[PBEsol ΔSCF on r2SCAN+rVV10 geometries] hydroxylated α-Al2O3(1-102), with 4.1 terminal OH and 4.1 bridging OH per nm², C atom (in C3H9Si; bonded to 3 H and Si; one of 3 alike) of the adsorbed product of the step O-H* + SiMe3(NMe2) → O-SiMe3* + HNMe2, coverage 0.82 per nm² (remark: not checked against measurements; the product may have lower forms): C 1s core-level shift relative to C bonded to 3 H and one Si in gas-phase SiMe3(NMe2) = -1.05 eV
[DFT (LDA)] Ce-doped polar orthorhombic ZrO2 (Pca2₁) with Ce on 9.38% of cation sites, stress-free, one quasi-random Zr29Ce3O64 cell, uniform polarization reversal through the tetragonal structure (remark: not checked against measurements): activation barrier for ferroelectric switching = 22.2 meV per formula unit, energy of the switched state relative to the initial state, with the dopant sites unchanged = 3.0 meV per formula unit, half the switched polarization along c = 51.2 μC/cm2
[HSE06 on r2SCAN geometries] a-InGaZnO4 obtained at a quenching rate of 270 K ps⁻¹, In atom (bonded to 6 O at 2.14 to 2.30 Å), defect-free, quenched sample 7 (remark: such values missed their lab check, which had only other elements; a learned potential made the glass): QCC C_Q for In-115 = -143 MHz
[B2GP-PLYP-D3(BJ)//ωB97X-D3(BJ)] dissociative electron attachment to gas-phase GeF2(NH2) forming NH2⁻ and GeF2 (remark: not checked against measurements): thermodynamic threshold energy at 0 K = 0.71 eV
[PBEsol on rescaled r2SCAN geometries] tungsten carbide (WC) (#187), freestanding 1.75-nm-thick (11-20)-oriented thin film, 12 atomic layers, 300 K, current along [0001] (remark: not checked against measurements; functionals differ widely on its moments): ballistic conductance normalised to width = 8.32 G₀/nm, ballistic conductance per unit area = 0.370 ×10¹⁵ S/m², (G_bal/A)/(G_bal/A)_bulk = 1.51, CRTA conductivity divided by the bulk value at identical τ = 1.03
[PBEsol on rescaled r2SCAN geometries] titanium aluminum carbide (Ti2AlC) (#194), interstitial O diffusion (remark: not checked against measurements; reaching this path from the most stable site may cost more): diffusion barrier in the (001) plane without zero-point correction = 1.27 eV, E_m in the (001) plane (incl. r2SCAN ZPE) = 1.25 eV
[optB88-vdW//r2SCAN+rVV10] clean Ru(0001) surface, reaction AlMe3 → C3H8Al* + H* (by C-H scission; AlMe3 = trimethylaluminium) at a full inhibitor layer of acetic acid (bound by AcOH → C2H3O2* + ½ H2; 7.6 per nm²), less one molecule per cell,, 1.57 nm² cell (remark: not checked against measurements; the inhibitors move aside, over an unknown barrier): ΔE, separated reactants → adsorbed products = -0.82 eV
[r2SCAN+rVV10] wurtzite AlN with Ca on 16.7% of the cation sites and Zr on 16.7% of the cation sites, (0001) film at +1% biaxial strain, one quasi-random Al32Ca8Zr8N48 cell (remark: not checked against measurements): √(C_33^D/ρ) = 8.05 km s⁻¹
[rev-vdW-DF2//r2SCAN+rVV10] a-HfO2 (6.7 OH/nm²), reaction O-H* + Ru(tmm)(CO)3 → O-Ru(CO)3(tmm·H)* (Ru(tmm)(CO)3 = tricarbonyl(trimethylenemethane)ruthenium) at a full inhibitor layer of bis(dimethylamino)dimethylsilane (bound by SiMe2(NMe2)2 + H* → SiC4H12N* + C2H7N; 1.7 per nm²), less one molecule per cell,, 1.19 nm² cell (remark: not checked against measurements; one patch of a glass that a learned potential made): transition-state energy relative to the separated reactants = 0.84 eV, reaction barrier from the adsorbed state = 1.59 eV, inhibitor-induced shift in transition-state energy (inhibited minus uninhibited surface, each at its best site) = 0.31 eV, ΔE, separated reactants → adsorbed products = -0.24 eV
[hybrid DFT (HSE06)] commensurately strained Al0.25Ga0.75N on (0001) GaN, Al atom (bonded to 3 N at 1.88 to 1.89 Å; 1.9 Å from the defect's centre; 1.0 Å into the Al0.25Ga0.75N from the interface at the N face (000-1) of GaN) at an N vacancy (charge 0; spin moment 1 μB; 0.9 Å into the GaN from the interface at the N face (000-1) of GaN) in a stack (remark: one small model of the interface; the alloy is an ordered stand-in): ground-state IAO charge of Al = 0.94 e
[r2SCAN on HSE06 geometries] 4H-SiC, O–vacancy complex (O_C–V_Si), 4H polytype, charge 0, spin 1, on the hexagonal site of C and the quasi-cubic site of Si, about Cs symmetry (remark: such values missed their lab check; not corrected for spin contamination): axial ZFS D_SS from the spin-spin interaction alone = 1911 MHz, unsigned ZFS E value (electron spin dipolar term only) = 320 MHz
[DFT (PBEsol)] amorphous SiO2 with surface trimethylsilyloxy (2.1 nm⁻²) and OH (2.1 nm⁻²) species, band of the antisymmetric Si-O stretch of O bonded to two Si (the highest in wavenumber of 3 such; one mode per cell), 1.5 nm² cell (remark: not checked against measurements; one small patch, and a learned potential made the glass; rough, from few k-points): in-plane IR intensity per cell (x + y) = 320 km/mol
[DFT (r2SCAN)] Ir (#225), Ti_Ir at the (111) intrinsic stacking fault: Bader charge on Ti at the site closest to the fault plane = 1.61 e, nearest-neighbor distance of Ti on the site nearest the fault plane = 2.69 Å, QTAIM charge of Ti at a site remote from the fault = 1.61 e, shortest bond length of Ti in the bulk-like region away from the fault = 2.698 Å, defect relaxation volume away from the fault, in the bulk-like region = 0.4 Å3
[hybrid DFT (HSE06)] Ge, vacancy–F complex (V_Ge–F_i), net spin 2 μB at charge -1 and 1 μB at charge -2 (remark: the spin is unsure): ΔQ in the one-dimensional configuration coordinate diagram (-1/-2) = 3.91 amu^½ Å, peak atomic displacement for the -1/-2 charge-state pair = 0.42 Å
[detailed balance with unit sticking on rev-vdW-DF2] CH3C(CH3)O* on Mo(110) (remark: this method missed its lab check on binding energies): log10 of the thermal desorption rate constant k_des in s⁻¹ at 200 °C = -1.8, log10 of the thermal desorption rate constant k_des in s⁻¹ at 300 °C = 1.7, log10 of the thermal desorption rate constant k_des in s⁻¹ at 400 °C = 4.1
[scalar-relativistic LDA] free pair of neutral phosphorus and cobalt atoms, lowest electronic state found, spin-unrestricted (remark: unlike r2SCAN's): net number of unpaired electrons at 1.2 Å = 0.00, net number of unpaired electrons at 1.6 Å = 0.00, net number of unpaired electrons at 1.8 Å = 0.00, net number of unpaired electrons at 2 Å = 2
[transition-state theory on optB88-vdW//r2SCAN+rVV10] amorphous Si3N4 with 4.3 NH2 and 4.3 NH per nm², MoO2Cl2 adsorbed on a full inhibitor layer of 1,2-ethanedithiol (bound by ethanedithiol + NH2* → C2H5S2* + NH3; 3.4 per nm²), 1.16 nm² cell, gas at 10 Pa (remark: not checked against measurements; one patch of a glass that a learned potential made; the reference layer relaxed to a lower form; the slab has a lower form; with estimated vibrations): log10 θ_eq of the intact molecule at 400 °C, neglecting reactions = -8.9
[DFT (r2SCAN)] Ca-Pd-Cd compound CaPdCd2 (#62), r2SCAN structure, axes c < a < b: v_F (Fermi-surface average) = 5.87 ×10⁵ m/s
[HSE06+rVV10 on r2SCAN+rVV10 geometries] single Mg atom on freestanding 1T-HfSe2 monolayer with one Se vacancy in the top Se layer, where it lands from above, in a periodic sheet of 47 atoms (remark: the spin state depends on the k-mesh): HOMO energy relative to the vacuum level on the atom's side = -4.71 eV, energy of the lowest unoccupied state referenced to the atom-side vacuum level = -4.48 eV
[ωB97M-V/SMD//B3LYP-D4 with no outer waters] the aqueous conversion of [WO(C3H4O3)(OH)2(H2O)] (distorted octahedral, singlet, ligand bound by 1 alcohol O and 1 carboxyl O) to [WO(C3H4O3)(OH)2] (square pyramidal, singlet, ligand bound by 1 alcohol O and 1 carboxyl O), balanced by liquid water; ligand, in any protonation state: L-lactate (remark: not checked against measurements): standard free energy change ΔG° at 25 °C = 13.9 kJ/mol
[DFT (r2SCAN)] amorphous In-Ga-Zn-O (In:Ga:Zn = 2:3:1), Ga atom (bonded to 5 O; 4.00 Å from the defect) at an O vacancy (charge +2; the missing O was bonded to 1 In and 2 Ga; nearest metals Ga at 2.2 Å, In at 2.3 Å, Ga at 2.4 Å, Ga at 3.4 Å and Zn at 3.5 Å) (remark: not checked against measurements; a learned potential made the glass; without the cell's charged background, about 0.2 eV higher per unit of positive charge; with the core hole its sign may differ): initial-state Ga 1s core-level binding energy shift relative to the Ga average in the defect-free film = 0.05 eV, defect-induced initial-state shift in the Ga 1s binding energy of the same atom = 0.37 eV
[RPBE//rev-vdW-DF2] H2* → 2 H* on H-precovered Rh(211) (15.0 H/nm²), 1.07 nm² cell (remark: a pose with a barely broken bond is lower; an adsorbed state may be short-lived; only a state on top of the layer, and a chemisorbed one may have been missed; it may split as it lands; getting through the layer probably has a higher barrier): activation energy from the adsorbed reactant = 0.16 eV
[optB88-vdW//rev-vdW-DF2] WCl* dissociation to W* and Cl* on the W(110) surface (remark: this method puts whole depositions too far uphill): ΔE_rxn (species adsorbed separately) = 0.03 eV
[PBE0-D3(BJ)//ωB97X-D3(BJ)] gas-phase reaction Ru(C2H5)Cp(CO) + Si(CH3)(OSiH3)3 → Ru(Si(OSiH3)3)(C2H5)(CH3)Cp(CO), second reactant: a molecular model of a methyl; surface modeled: a low-k organosilicate (remark: not checked against measurements): enthalpy of reaction at 298 K = 2.9 kJ/mol
[HSE06-D3(BJ)//r2SCAN+rVV10] H-covered Si(110), reaction BH3(g) + H* → BH2* + H2(g) (exchange with a surface group; the two bonds swap partners) at a surface Si atom, 1.25 nm² cell (remark: not checked against measurements): pre-reaction adsorption energy, negative when bound = -0.88 eV, energy change on going from the separated reactants to the separated products = 0.07 eV, energy of reaction from isolated reactants to adsorbed products, before any product desorbs = 0.01 eV, desorption energy of the gas-phase product = 0.06 eV
[ωB97M-V/SMD//B3LYP-D4] second intermediate in the aqueous cleavage of the Si-O bond of Si(CH3)(OH)2-OSiH3 (a cluster model of a low-k organosilicate) by two HF, 3 further explicit waters, etchant at 1 mol/L, its parts already together, associative path; at this point: adduct: WBI(Si–O_leaving) = 0.30, intrinsic atomic orbital partial charge on the central silicon atom = 1.84 e, IAO partial charge of the leaving oxygen atom = -0.85 e, Si-F WBO (newly formed bond) = 0.53
[LC-ωPBE-D3(BJ)/SMD//B3LYP-D4] the aqueous oxidation of the Si-H bond of Si(OSiH3)3-H (a cluster model of silicon's native oxide) by HO2⁻, 3 further explicit waters, etchant at 1 mol/L, multistep oxidation (remark: this method missed its lab check): Gibbs free energy of association of the separated reactants into the reactant complex at 25 °C = 27.6 kJ/mol, first transition-state free energy referenced to the reactants at infinite separation (silicon–oxygen bond formation, 25 °C) = 36.2 kJ/mol, ΔG(INT) vs. separated reactants (adduct, 25 °C) = 4.3 kJ/mol, free energy of the second transition state (H–O bond forming, Si–H and O–O bonds breaking, hydrogen transfer) with respect to the isolated reactants at 25 °C = 87.9 kJ/mol, free energy of the product complex with respect to the isolated reactants at 25 °C = -460.2 kJ/mol
[PBE0-D3(BJ) on r2SCAN+rVV10 geometries] Si40C44H60 model of a-SiC:H at 42 at% H, one triplet O2 molecule (remark: not checked against measurements; the glass is a bond-switching model; the search can miss sites where the gas takes an electron or reacts; in some cells the gas is partly an ion, which semilocal DFT favours, or another electronic state may be lower): median permeation barrier over 5 cells (highest point on the lowest-barrier path through the glass, relative to the free gas) = 1.67 eV, median percolation barrier for diffusion through 5 glass cells, each measured from its deepest site = 1.51 eV
[r2SCAN+rVV10//rev-vdW-DF2] bond cleavage in MoO(NH2)Cl3* yielding MoO(NH)Cl3* and H* on the Mo/N-terminated (001) facet of β-phase Mo2N (remark: this method puts whole depositions too far uphill): ΔE_rxn (species adsorbed separately) = 0.28 eV
[PBEsol on r2SCAN geometries] tungsten silicide (WSi2) (#139), interstitial Al diffusion (remark: not checked against measurements): barrier to migration parallel to the (001) plane = 0.92 eV, upper-bound activation energy for migration in three dimensions = 3.59 eV
[r2SCAN + Boltzmann transport with a constant mean free path] sodium lutetium palladium oxide (NaLuPd6O8) (#200), r2SCAN structure (remark: this method missed its lab check; it has a gap, or nearly one, in some functional, so may be no metal; the bands' parts of the mean Hall coefficient nearly cancel, so unequal scattering could change even its sign): Hall carrier density at 295 K from the absolute value of the average Hall coefficient = 0.590 ×10²² cm⁻³, Hall mobility per nm of mean free path at 295 K = 1.19 cm²/Vs
[scalar-relativistic r2SCAN] an isolated pair of neutral Mn and Rh atoms, lowest electronic state found, spin-unrestricted: ⟨S**2⟩ at r = 1.2 Å = 2.01, ⟨S**2⟩ at r = 1.3 Å = 2.01, ⟨S**2⟩ at r = 1.4 Å = 2.02, ⟨S**2⟩ at r = 1.5 Å = 6.18, ⟨S**2⟩ at r = 1.6 Å = 6.16, ⟨S**2⟩ at r = 1.8 Å = 6.27